SrNiO3 (space group P63mc) was studied in r²SCAN, where its theoretical band gap equals 1.73 eV.
The (100) surface plane of Mg5S4Se (space group #139) (7.4 Å thin film) was studied in HISS, where its theoretical band gap equals 2.49 eV.
Within r²SCAN, CsAuC2 (space group #123) is found to have a theoretical band gap of 2.07 eV.
The (010) surface of AgBi2O3F (space group P21/m) (8.9 Å film) was studied in GGA-PBEsol, where its theoretical band gap equals 1.66 eV.
Within rMS-RPBEl, Ce2Fe2O3S2 (space group #139) (remark: doubtful) is found to have a theoretical band gap of 0.00 eV.
Within r²SCAN, the (100) surface plane of La2Sc2Ge2N (space group #139) (6.5 Å thin film) is found to have a theoretical band gap of 0.00 eV.
Cu3AgAl4O8 (space group #166) was studied in PBEsol+U, where its theoretical band gap equals 2.00 eV.
Within r²SCAN, a (100) slab of TiNi2Al5 (with a thickness of about 8 Å, orientation given in the ordered crystal's own axes) is found to have a theoretical band gap of 0.00 eV.
Within HISS, the (010) surface plane of Mg2CdO3 (space group #9) (10.1 Å thin film) is found to have a theoretical band gap of 3.97 eV.
Within LDA, Zr2TaNb2Fe (space group C2/m) is found to have a theoretical band gap of 0.00 eV.
Within HSE06, Ir4SbAs3Te4 (space group P1) is found to have a theoretical band gap of 1.29 eV.
The (0001) surface plane of Co3Ga2Al2 (space group #166) (6.4 Å thin film) was studied in HSE06, where its theoretical band gap equals 0.00 eV.
Li4OBr2 (space group #69) was studied in LAK, where its theoretical band gap equals 5.83 eV.
Within TASK, Hf2PtSe4Te2 (space group #8) is found to have a theoretical band gap of 0.59 eV.
Within HSE06, SrTeH2F4 (space group #2) is found to have a theoretical band gap of 2.74 eV.
Within HSE06, KVCl6 (space group #216) is found to have a theoretical band gap of 1.98 eV.
The (100) surface plane of Ta2Mo (space group #12) (16.0 Å thin film) was studied in HSE06, where its theoretical band gap equals 0.00 eV.
The (110) surface plane of Mn4FePtNi4 (space group #83) (14.1 Å thin film) was studied in GGA-PBEsol, where its theoretical band gap equals 0.00 eV.
The (110) surface of Tl2ReCl2Br4 (space group C2/m) (5.7 Å film) was studied in HSE06 (remark: not the ground state), where its theoretical band gap equals 2.48 eV.
Within r2SCAN+D3(BJ), Sn2ZrTiS4Se4 (space group #2) is found to have a theoretical band gap of 0.00 eV.
A (11-20) slab of FePt2Au (~8 Å thick, outermost Au replaced by Cu) was studied in GGA-PBEsol, where its theoretical band gap equals 0.00 eV.
Within HSE06+D3(BJ), Ca4Ag4Te4I3Cl (space group #8) is found to have a theoretical band gap of 2.73 eV.
Within HSE06, the (100) surface plane of VW (space group #65) (4.6 Å thin film) is found to have a theoretical band gap of 0.00 eV.
Within HISS, Ba2AuCu (space group #38) is found to have a theoretical band gap of 0.00 eV.